Calculations on MgYAg₆ in C2/m, monoclinic with r2SCAN yield an a-axis length of 9.391 Å, a cell parameter along the b axis of 4.234 Å and a lattice parameter c of 8.450 Å. With HISS, we obtain for a (100)-oriented Na₂PtSe₂ surface in Cmc2₁, orthorhombic (7.4 Å thick layer) a calculated energy gap of 1.8 eV. Calculations on a (110)-oriented TiVWMn surface in F-43m, cubic (10.6 Å thick layer) with r2SCAN yield an average nearest-neighbor distance of 2.528 Å, a z_max − z_min of the slab's atomic positions of 8.644 Å and a shortest interatomic contact of 2.450 Å. Calculations on neutral Cr on the Se site (CrSe) in CrAsSe in Pca2₁, orthorhombic (24-atom supercell) with HSE06 (remark: doubtful: the moment doesn't fit the electron count, so bands are partly filled on this k-mesh) yield a calculated E_gap (HOMO-LUMO) of 0.000 eV, a total spin moment per cell of 20.26 μB and a max. atomic spin moment ms of 3.690 μB. With HSE06, we obtain for Ba₂SrZr₂PbO₉ in P-3m1, trigonal a formation energy of -2.9 eV/atom. With optB88-vdW, we obtain for a (10-10) film of Nb₆CN₂ (thickness t ≈ 9 Å (ordered-cell indices), Ta substitution at the outermost Nb sites) a N(E) within ~0.2 eV of EF of 0.689 states/eV per atom. Calculations on AgAsO₂ in C2, monoclinic with r2SCAN yield an average distance between Ag and its 4 nearest neighbours of 2.440 Å. With SevenNet-l3i5 (machine-learned potential), we obtain for a Se atom occupying an O lattice site (SeO) (site 2 of 5) in K₂N₂O₅ in P1, triclinic (1 in every 20 substituted) a ΔE_sub of 2.5 eV. Calculations on a neutral Tl-on-Rb antisite in RbTlZn2Sb2 in P-3m1 (24-atom cell) with PBEsol yield a calculated largest gap near EF of 0.500 eV and a calculated E_gap (HOMO-LUMO) of 0.500 eV. Calculations on Sr₅PtAg₂ in P-1, triclinic with r2SCAN yield an a-axis length of 7.573 Å, a cell parameter along the b axis of 8.420 Å and a lattice parameter c of 9.946 Å. With r2SCAN, we obtain for CoAu₅In₄ in Cm, monoclinic a N(E) within ~0.2 eV of EF of 0.421 states/eV per atom. Calculations on a neutral H vacancy (1-fold site) in Rb3MnH5 in I4/mcm (36-atom cell, from the pure elements) with r²SCAN+rVV10 (remark: not the ground state; doubtful: it includes the strain energy of another functional's geometry) yield a formation enthalpy of 1.3 eV.